{"formula": "Fe3Pt4Al", "sg": "Pmmm", "xc": "r²SCAN", "density [g/cm³]": 14.43, "energy above competing phases [meV/atom]": 24, "cohesive energy [eV/atom]": 5.55, "states at Fermi level [per eV per atom]": 0.48}